DFT results

HSE predicts that CsRb2CrF6 (space group Fm-3m) has a largest spin moment on one atom of 2.582 μB.

PET-MAD-S 1.6 (machine-learned potential) gives δ′-Ti₂N (101) (film thickness 11.2 Å) a surface energy of 2.56 J/m2.